DFT results

compound  symmetry  theory  formation energy [eV/atom]
C1 Ca4 Nd2 O1 Sn2  P4/mmm, tetragonal  r²SCAN  -1.18
Hf1 Ni2 Te2  Pnma, orthorhombic  r²SCAN  -0.59